Simulation summary

| compound | system | method | remark | result |
|---|---|---|---|---|
| Zn/Mo co-substituted Pca2₁ ZrO$_2$ (Zn on 6.25% of cation sites, Mo on 6.25% of cation sites) | stress-free, one quasi-random Zr28Zn2Mo2O64 cell, uniform polarization reversal with oxygen crossing the cation planes, through Pbcm | r²SCAN+rVV10 | - | volume per cation site (at the transition state) 32.79 Å³; theoretical band gap (at the transition state) 2.18 eV |
| 4H-SiC | P on the Si site paired with Sc on the Si site, 4H polytype, charge +1, spin 1/2, on the quasi-cubic site of Si and the quasi-cubic site of Si, about C1 symmetry, nucleus: C with 4 Si at 1.87 to 1.90 Å, 2.81 Å from the atom with the most spin | HSE06 | - | isotropic ¹³C hyperfine coupling a 12.2 MHz; axial ¹³C hyperfine coupling b (A∥ = a + 2b) 7.16 MHz; net spin on the atom (in its Voronoi cell) 0.063 electrons; net s spin on the atom (in its PAW sphere) 0.003 electrons; net p spin on the atom (in its PAW sphere) 0.038 electrons |
| reaction Si2H6* → 2 SiH3* on Si-terminated IrSi(011) (axes b < a < c) precovered with 4.4 PF3 per nm² | 1.57 nm² cell | harmonic transition-state theory on rev-vdW-DF2 | this method missed its lab check on clean surfaces' barriers; an adsorbed state may be short-lived; only an estimate, as no saddle converged; further bonds break past the saddle | log10 of the backward rate constant in s⁻¹ (300 °C, per site at unit coverages) -5.4 |
| TiCl$_4$/Si$_3$H$_8$ thermal ALD of TiSi$_2$ on Si/Ti-terminated C54-TiSi$_2$(131) (a < b < c axes) | doses: 10 Pa for 2 s then 100 Pa for 10 s, with 5 s purges | a mean-field microkinetic model on RPBE//rev-vdW-DF2 (worse than guessing on published processes) | this model missed its lab check; some by-products' volatility is assumed | lowest temperature of the ALD window (scanned from 50 to 400 °C) 350 °C; highest temperature of the ALD window (scanned from 50 to 400 °C) 375 °C |
| dissociation of Mo(acac)3* into Mo(acac)2* and acac* on Mo(110) with 9.1 preadsorbed O atoms per nm² | 1.75 nm² cell, acac: acetylacetonate | RPBE//rev-vdW-DF2 | a lower path may have been missed; the reactant is unbound in this method, so this means little | activation barrier from the adsorbed reactant 0.26 eV |
| a-In-Ga-O (cation ratio In:Ga = 1:5) | O atom (bonded to 3 Ga; 3.44 Å from the defect) at an O vacancy (charge +2; the missing O was bonded to 2 In and 2 Ga; nearest metals Ga at 1.7 Å, Ga at 2.2 Å, In at 2.5 Å, In at 2.9 Å and Ga at 3.1 Å) | r2SCAN | such values missed their lab check; a learned potential made the glass; includes a lasting rearrangement of the glass | quadrupole coupling C_Q of ¹⁷O 6.01 MHz; field-gradient asymmetry η 0.13 |
| TiN(001)–amorphous Al$_2$O$_3$–TiN(001) junction with O added at an areal density of 5.2 nm⁻² | Ti on Al's site (2.2 Å into the amorphous Al2O3 from the electrode's outer plane; nearest its centre are Ti at 0.0 Å, O at 1.8 Å and O at 2.0 Å) in a stack | PBEsol on r²SCAN geometries | atoms' shifts narrowly missed their lab check; one small model of the interface; the stack has a lower, rebuilt form | initial-state O 1s binding-energy shift caused by the defect (one atom 1.8 Å from the defect's centre) 1.02 eV; initial-state O 1s binding-energy shift caused by the defect (mean over 3 atoms 2.0 Å from the defect's centre, the lower in value of 2 sorts there) 0.27 eV; initial-state O 1s binding-energy shift caused by the defect (one atom 2.0 Å from the defect's centre, the higher in value of 2 sorts there) 0.35 eV; initial-state N 1s binding-energy shift caused by the defect (one atom 2.3 Å from the defect's centre) 0.30 eV; initial-state Al 2p binding-energy shift caused by the defect (one atom 2.8 Å from the defect's centre) 0.28 eV; initial-state Al 2p binding-energy shift caused by the defect (one atom 3.0 Å from the defect's centre, the lower in value of 2 sorts there) 0.09 eV |
| α-cristobalite SiO$_2$(101) with a single-silanol density of 4.9 nm⁻² | band of the Si-O stretch of OH bonded to Hf and Si (one mode per cell) at the reacting site after the step Hf-O-H* + ZnEt2 → Hf-O-ZnEt* + C2H6 (earlier: HfCl4 binds at O-H and loses Cl as HCl, then H2O replaces the grafted group's Cl with OH, releasing HCl (three times)), 1.6 nm² cell | rev-vdW-DF2 | not checked against measurements; the product may have lower forms | infrared intensity (per cell, field normal to the surface) 36 km/mol |
| Nb interstitial within a freestanding 2H-MoS$_2$ monolayer | - | HSE06 | the same atoms are lower as another defect; not checked against measurements | binding energy of the free neutral atom to the sheet (positive if bound) 1.89 eV |
| reaction Ti(N(CH3)2)2Cl2* + H* → Ti(N(CH3)2)Cl2* + HN(CH3)2* on Al-terminated Al3Ti(110) precovered with 17.1 H per nm² | 1.4 nm² cell | harmonic transition-state theory on optB88-vdW//rev-vdW-DF2 | the same calculation in rev-vdW-DF2 missed its lab check on clean surfaces' barriers; the layer rearranges into a higher form than its reference, and a lower one may exist; the surface itself rearranges; the search may have missed a lower arrangement of the layer; may be too fast, as any rise to the separated fragments isn't counted | log10 of the forward rate constant in s⁻¹ (200 °C, per site at unit coverages) -2.2; log10 of the forward rate constant in s⁻¹ (300 °C, per site at unit coverages) 0.4; log10 of the forward rate constant in s⁻¹ (400 °C, per site at unit coverages) 2.3 |
| thermal ALD of CuAl on Al/Cu-terminated η2-CuAl(001) (axes b < c < a) from Cu(P(CH3)3)(acac), then Al(CH3CH(CH2)CH3)3 | doses: 10 Pa for 2 s then 100 Pa for 10 s, with 5 s purges, acac: acetylacetonate | a mean-field microkinetic model on optB88-vdW//rev-vdW-DF2 (worse than guessing on published processes) | this model missed its lab check; growth from the precursor alone may be false; the model has no sink for the precursor's carbon, so any that stays limits growth; saturation is unsure, as dense layers rebuild the surface; no growth of CuAl, with solid C favoured; that may be false, as this functional puts deposition too far uphill; the co-reactant alone keeps depositing its own metal | net Al growth per cycle (300 °C) 0.00 atoms/nm²; net Cu growth per cycle (300 °C) 0.00 atoms/nm² |
| vacuum-separated Hf$_{0.5}$Zr$_{0.5}$O$_2$ (100) slab containing 8 cation planes and constructed from the tetragonal structure (space group P42/nmc) | indexed on a 3.6 × 3.6 × 5.2 Å cell, Hf and Zr in alternate planes, with 3 HCl taken up on each face per 37 Å² cell | r²SCAN+rVV10 | not checked against measurements | surface energy (mean of both faces, relative to the crystal and free HCl at 0 K) -0.34 J/m2; energy relative to the bulk monoclinic (P21/c) phase and free HCl at 0 K -4.6 meV per cation; energy of the crystal that it was cut from relative to the bulk monoclinic (P21/c) phase 94.5 meV per cation |
| gaseous SnH(OMe)3 | name: hydridotrimethoxotin | binary-encounter-Bethe (BEB) theory on Hartree-Fock orbitals with an ωB97M-V threshold | this method missed its lab check | peak total electron-impact ionization cross section 16.2 Å² |
| CH$_2$OH on Ru(10-15) in the presence of preadsorbed acac (1.8 ligands/nm²) | 1.69 nm² cell, acac: acetylacetonate | optB88-vdW//rev-vdW-DF2 | the same calculation in rev-vdW-DF2 missed its lab check on clean surfaces | formation energy (against CH4(g), H2O(g) and H2(g)) 0.10 eV |
| bare NiSi(010), in the setting Pnma, whose b is the shortest axis | O atom (bonded to C; O-C 1.14 Å; one of 3 alike) of intact adsorbed dicobalt hexacarbonyl tert-butylacetylene, coverage 0.44 per nm² | RPBE ΔSCF on r²SCAN+rVV10 geometries | not checked against measurements; the thin slab distorts; the surface is metastable, as it has a lower form; partly dissociated, with a bond stretched by over 18%; a bond of the surface opens; a charge-transfer final state, so the main line may lie higher | core-level O 1s binding-energy shift (relative to O bonded to C in gaseous CCTBA, after adding the adsorbate-free surface's work function) -2.07 eV |
| Ge | interstitial F, at the measured lattice, charge -1, Td symmetry | RPBE | the cell may be too small; may depend on the cell's size and k-points | mean distance from F to 4 Ge neighbours (for the defect's F) 2.433 Å |